First-principles data

| Crystal | Symmetry | Theory | Splitting of the top two valence bands [eV] |
|---|---|---|---|
| monoclinic C5H6N2OSe | P2_1/c | r2SCAN+rVV10 | 0.12 |
| triclinic H2Te2S4 | P1 | r2SCAN+rVV10 | 0.26 |
| BaSrY4O8 | Pmc21 | DFT (r2SCAN) | 0.00 |
| monoclinic C13H16O4S | P2_1 | r2SCAN+rVV10 | 0.00 |
| Cs2MgS2 | Ibam | r2SCAN+rVV10 | 0.24 |
| tetragonal WAg2Se4 | I-42m | r2SCAN+rVV10 | 0.17 |
| trigonal PdLi2Rb3F9 | P-3m1 | DFT (r2SCAN) | 0.01 |
| orthorhombic MgNa2KH5 | Immm | DFT (r2SCAN) | 0.77 |
| orthorhombic AuNaO2 | Cmcm | DFT (r2SCAN) | 0.01 |
| monoclinic AuGeAs | C2 | DFT (r2SCAN) | 1.16 |
| orthorhombic LuBaLiO3 | Cmcm | DFT (r2SCAN) | 0.00 |
| rhombohedral Sc3CeRb3Se8 | R-3m | r2SCAN+rVV10 | 0.00 |